Computed values

compound	symmetry	theory	remark	net moment [μB/atom]
tetragonal CuGa2AsS2	#119	HSE06 hybrid DFT	-	0.00
hexagonal WRe2	#194	optB86b-vdW	-	0.00
tetragonal LaZnSi3	#107	DFT (PBEsol)	-	0.00
orthorhombic NaNiF5	#19	r2SCAN meta-GGA	-	0.00
CrHfSbO6	P21/c	r2SCAN+U	-	0.00
rhombohedral Mg13Se7S6	#166	r2SCAN meta-GGA	-	0.00
tetragonal Ti3MnNi12H4	#123	r2SCAN meta-GGA	the magnetic order is undecided	0.26
monoclinic B3O2F5	#9	r2SCAN meta-GGA	-	0.00